First-principles data

bond scission in AlH(CH<sub>3</sub>)<sub>2</sub>* to give AlH(CH<sub>3</sub>)* and CH<sub>3</sub>* on Al-terminated Al<sub>3</sub>Ti(110) with a pre-existing F adlayer of 15.0 atoms per nm², lateral cell area: 1.4 nm² / r2SCAN+rVV10//rev-vdW-DF2 (remark: the same calculation in rev-vdW-DF2 missed its lab check on clean surfaces' barriers; the surface itself rearranges; the layer rearranges into a lower form than its reference; the layer has a lower arrangement that the search missed; the barrier may be too high, as the path starts above the reactants' lowest state; the saddle has no imaginary mode on a rigid slab; the layer rearranges into a higher form than its reference, and a lower one may exist; may include a further rebuilding of the surface; the saddle is mainly another motion than the bond's breaking) / reverse barrier height, E<sub>b</sub>,rev, from products at infinite separation on the surface: 2.94 eV
surface reaction RhCl(CO)<sub>2</sub>* → Rh(CO)<sub>2</sub>* + Cl* over MnP-structured RhSi(011), Si-terminated, axes b < a < c, with a preadsorbed Rh density of 20.2 per nm², lateral cell area: 1.58 nm² / harmonic transition-state theory on r2SCAN+rVV10//rev-vdW-DF2 (remark: the same calculation in rev-vdW-DF2 missed its lab check on clean surfaces' barriers; the surface itself rearranges; may be too fast, as any rise to the separated fragments isn't counted) / log₁₀ of the surface reaction probability per collision from the gas phase at 300 °C: 0.0
O vacancy defect near the interface of an amorphous SiO<sub>2</sub> film with a β-Ga<sub>2</sub>O<sub>3</sub>(-201) substrate, 5.1 Å into the amorphous SiO2 from interface 1, total charge 0, reaction: Si-Si + H2O → Si-OH + H-Si / RPBE (remark: one path at one site in one model; an end point may not be fully relaxed; not checked against measurements) / initial-state energy relative to the isolated neutral site and gas-phase H<sub>2</sub>O: 0.92 eV / TS energy referenced to the separated reactants, neutral site and gas-phase H<sub>2</sub>O: 1.83 eV
α-cristobalite SiO<sub>2</sub>(101) surface with 4.9 single silanol groups per nm², band of the Si-O stretch of O bonded to Hf and Si (mixed with the O-C stretch of CH2 bonded to C and O; one mode per cell) at the reacting site after the step O-H* + Hf(OEt)4 → O-Hf(OEt)3* + EtOH, A<sub>cell</sub> = 1.6 nm² / r2SCAN+rVV10 (remark: such values missed their lab check in r2SCAN+rVV10; the product may have lower forms) / vibrational frequency in the harmonic approximation: 1061 cm⁻¹
bond scission in SiH<sub>3</sub>CH<sub>3</sub>* to give CH<sub>3</sub>* and SiH<sub>3</sub>* on Si-terminated NbSi<sub>2</sub>(10-12) with a pre-existing Br adlayer of 6.5 atoms per nm², lateral cell area: 1.53 nm² / rev-vdW-DF2 (remark: not checked against measurements; the surface itself rearranges; an adsorbed state may be short-lived) / surface reaction energy ΔE, each adsorbate in its own cell: 0.17 eV
H interstitial in 1:1:1 (In:Ga:Mg) amorphous In-Ga-Mg oxide, N = 154 atoms, sample 1 / DD-PBE0 + transition-state theory with r2SCAN prefactors (remark: a learned potential made the glass; the activation energy is too high, to judge by measurements on In-Ga-Zn oxides; corrected for the glass's own relaxation) / log D (base 10, D in cm²/s) for the +1 charge state at 100 °C: -19.8 / log D (base 10, D in cm²/s) for the +1 charge state at 200 °C: -15.7 / log D (base 10, D in cm²/s) for the +1 charge state at 300 °C: -13.0 / log D (base 10, D in cm²/s) for the +1 charge state at 400 °C: -11.2
vitreous Hf<sub>2</sub>Si<sub>2</sub>O<sub>5</sub>N<sub>2</sub>, reaction Hf-O + HBr → Hf-Br + H-O of one molecule with one Hf-O bond, attack on Hf bonded to 4 O and 2 N, cleaving one typical 1.97 Å bond to O that bridges 2 Hf at 132° / r2SCAN+rVV10 (remark: a learned potential made the glass; other bonds change too; the molecule falls apart with no barrier; the attacked bond doesn't fully break) / ZPE(products) − ZPE(free reactant molecule) − ZPE(empty glass): 0.16 eV
a-Ga-Zn-O (cation ratio Ga:Zn = 1:2), Zn atom (bonded to 4 O; 3.05 Å from the defect) at an O vacancy (charge 0; the missing O was bonded to 4 Zn; nearest metals Zn at 1.7 Å, Zn at 1.8 Å, Zn at 2.0 Å, Zn at 3.1 Å and Zn at 3.3 Å) / DFT (r2SCAN) (remark: not checked against measurements; a learned potential made the glass; with the core hole its sign may differ) / ΔE<sub>B</sub>(Zn 1s, initial state) with respect to the pristine-film Zn average: -0.23 eV / initial-state Zn 1s core-level binding energy shift relative to the same atom in the defect-free structure: -0.36 eV
4H-SiC, Cl-As pair (ClC–AsSi), on a hexagonal Si lattice site and a quasi-cubic C lattice site, total spin moment 1 μB in the +3 charge state and 0 μB in the +2 charge state / DD-r2SCAN (remark: the pair isn't bound at some charges; such values missed their lab check) / classical (Franck-Condon) emission energy for radiative electron capture at charge +3: 1.92 eV / vertical optical ionization energy, electron to the conduction band, initial charge state +2: 3.03 eV / vertical emission energy for radiative hole capture at charge state +2: 0.47 eV / vertical valence-band-to-defect transition energy, initial charge +3: 1.58 eV
GaN in the flat-layer P6_3/mmc-type hexagonal structure (planarity imposed), with Be on 8.33% and Si on 8.33% of cation sites, unstressed, disorder represented by a single Ga<sub>40</sub>Be<sub>4</sub>Si<sub>4</sub>N<sub>48</sub> quasirandom cell / DFT (LDA) (remark: not checked against measurements) / unit-cell dimension a: 3.216 Å / c-axis lattice constant: 4.664 Å
diamond-cubic Ge, N-In pair (NGe–InGe), at the measured lattice, charge 0, C3v symmetry, local vibrational mode: the 2nd highest of 2 / RPBE / vibrational wavenumber in the harmonic approximation using a cell with 64 sites and a single k point: 412 cm⁻¹
α-Al2O3 (R-3c), Ga on Al's site next to Ga on Al's site, charge -1, spin 1/2, about C1 symmetry, nucleus: Al with 6 O at 1.80 to 1.99 Å, 3.72 Å from the atom with the most spin / hybrid DFT (HSE06) (remark: this charge is never the stable one; the isotropic part lacks core polarization) / smallest-magnitude principal value of the ²⁷Al hyperfine tensor: 12.6 MHz / aluminum-27 A-tensor principal value ranked second by magnitude: 13.0 MHz / aluminum-27 A-tensor principal value with the largest magnitude: 14.5 MHz
a-In-Zn-O (cation ratio In:Zn = 5:1), In atom (bonded to 6 O; 2.57 Å from the defect) at interstitial H (charge +1; as a hydroxyl; nearest metals Zn at 2.3 Å, Zn at 2.3 Å, In at 2.5 Å, In at 2.6 Å and In at 2.7 Å) / HSE06 on r2SCAN geometries (remark: such values missed their lab check, which had only other elements; a learned potential made the glass) / ¹¹⁵In nuclear quadrupole coupling constant (C_Q): -245 MHz
amorphous mixed oxide of indium, gallium and zinc in the atomic proportions 3:2:1, Ga atom (bonded to 5 O; 3.58 Å from the defect) at interstitial H (charge -1; as H on metal; nearest metals In at 1.8 Å, Ga at 2.0 Å, Zn at 2.0 Å, Ga at 2.8 Å and Ga at 3.1 Å) / DFT (r2SCAN) (remark: such values missed their lab check; a learned potential made the glass; usually not the lowest form at this charge) / nuclear quadrupole coupling constant C_Q of ⁷¹Ga: 21.9 MHz / electric-field-gradient (EFG) asymmetry η: 0.38
diamond cubic Si (Fd-3m), B on Si's site next to interstitial Mn, charge 0, Cs but nearly C3v symmetry, local vibrational mode: the highest of 3 / RPBE at r2SCAN's lattice / vibrational wavenumber in the harmonic approximation using a cell with 64 sites and a single k point: 651 cm⁻¹
MoO<sub>2</sub>Br<sub>2</sub>* → MoO<sub>2</sub>Br* + Br* on Mo(321) precovered with 16.2 B/nm², lateral cell area: 1.11 nm² / rev-vdW-DF2 (remark: this method missed its lab check on clean surfaces' barriers; it may split as it lands; the search may have missed a lower arrangement of the layer) / forward barrier E<sub>a</sub>,fwd, referenced to the adsorbed reactant: 0.31 eV
[Co(C<sub>3</sub>H<sub>4</sub>N<sub>2</sub>)<sub>2</sub>(H<sub>2</sub>O)<sub>4</sub>]³⁺ dissolved in water, octahedral, singlet, ligand bound by 2 ring N, protonated at ring N ×2; ligand, in any protonation state: pyrazole / ωB97M-V/SMD//B3LYP-D4 with no outer waters / HOMO energy level (E<sub>HOMO</sub>): -10.265 eV / ε<sub>LUMO</sub> (orbital may be diffuse): -1.289 eV / gas-to-solution transfer energy (continuum solvent model): -1741.4 kJ/mol / electric dipole moment with respect to the center of mass: 14.75 D
β-Si3N4(10-10) with 4.5 NH2 and 4.5 NH per nm², after adsorbing 0.8 HCl per nm², 1.32 nm² cell / HSE06//r2SCAN+rVV10 / VBM of the upper half of the slab vs. vacuum: -5.68 eV / CBM of the slab's upper half vs. vacuum: -1.02 eV
Ruddlesden-Popper phase Sr<sub>5</sub>Ti<sub>4</sub>O<sub>13</sub> with 1 La-for-Sr and 1 Na-for-Sr substitutions per 2 formula units, minimum-energy arrangement found, unstressed, space group C2, Ruddlesden-Popper parent axes a ≤ b / DFT (LDA) (remark: the same calculation in PBEsol on the r2SCAN+rVV10 structure missed its lab check; its symmetry isn't settled) / electronic contribution to the permittivity along a: 5.78 / electronic dielectric constant ε<sub>∞</sub> along b: 5.78 / c-axis electronic dielectric constant: 5.37
hydrogen-passivated Si<sub>0.5</sub>Ge<sub>0.5</sub>(100)-2×1 surface with a single H bonded to every dimer atom, etch step (*Ge)(*Si)GeF2 + HF(g) → (*Si)GeF3 + *GeH (HF breaking the Ge-Ge back bond; once the site has reacted with 1 HF), reacting Ge with initial Ge–F 1.75, 1.77 Å, Ge–Si 2.39 Å and Ge–Ge 2.43 Å, 2.43 Å bond cleaved, 1.22 nm² supercell / transition-state theory on rev-vdW-DF2//r2SCAN+rVV10 (remark: r2SCAN+rVV10 missed its lab check on barriers; one random arrangement of the alloy) / decadic logarithm of the barrier-crossing frequency per vacant site in s⁻¹ from the gas at 1 Torr and 25 °C: -20.1 / decadic logarithm of the barrier-crossing frequency per vacant site in s⁻¹ from the gas at 1 Torr and 250 °C: -10.2 / decadic logarithm of the barrier-crossing frequency per vacant site in s⁻¹ from the gas at 1 Torr and 600 °C: -4.9 / log10 of the rate constant in s⁻¹ for passage from the adsorbed state through the TS at 25 °C: -16.9 / log10 of the rate constant in s⁻¹ for passage from the adsorbed state through the TS at 250 °C: -4.3 / log10 of the rate constant in s⁻¹ for passage from the adsorbed state through the TS at 600 °C: 2.4
zinc-blende GaSb (F-43m), Mn dopant on a Ga site (MnGa), lowest-energy configuration for each charge state / hybrid DFT (HSE06) (remark: not checked against measurements) / principal value of the isotropic elastic dipole tensor, P, for q = -1 and E<sub>F</sub> = E<sub>VBM</sub> (positive = expansive): 1.7 eV
O vacancy near the interface of HfO<sub>2</sub> on SiO<sub>2</sub> on Si(001), depth 4.6 Å into a-HfO<sub>2</sub> from the second SiO<sub>2</sub>–HfO<sub>2</sub> interface (interface 3), bonded to 3 Hf / DFT (r2SCAN) (remark: one site in one model; includes a wider rearrangement of the stack; not converged with the cell's size; a lower structure may be missing; the same calculation in HSE06 missed its lab check) / spacing of the (q/q−1) and (q+1/q) charge transition levels, U_eff = ε(q/q−1) − ε(q+1/q), at q = +1: -0.77 eV
gaseous Co(OMe)2, name: dimethoxocobalt / G0W0@ωB97X-D3(BJ)//ωB97X-D3(BJ) (remark: not checked against measurements) / E<sub>B</sub> of occupied level 13 (numbered from the HOMO, degenerate levels grouped): 14.9 eV / E<sub>B</sub> of occupied level 14 (numbered from the HOMO, degenerate levels grouped): 15.3 eV / E<sub>B</sub> of occupied level 15 (numbered from the HOMO, degenerate levels grouped): 15.3 eV / E<sub>B</sub> of occupied level 16 (numbered from the HOMO, degenerate levels grouped): 15.4 eV / E<sub>B</sub> of occupied level 17 (numbered from the HOMO, degenerate levels grouped): 16.2 eV / E<sub>B</sub> of occupied level 18 (numbered from the HOMO, degenerate levels grouped): 16.5 eV
Pd<sub>2</sub>Si (P-62m), Pd-site vacancy (VPd) / DFT (r2SCAN) (remark: not checked against measurements; the crystal distorts easily, so it may depend on the cell) / migration volume in the basal plane: 9.6 Å3